bixbyite In2O3 (Ia-3), vacancy of In next to a vacancy of O, charge 0, spin 1/2, on the In site with 6 O at a mean 2.19 Å, about C1 symmetry by PBEsol on HSE06 geometries (remark: this charge is never the stable one) => net spin on all the In atoms -0.02 electrons, net spin on all the O atoms 1.02 electrons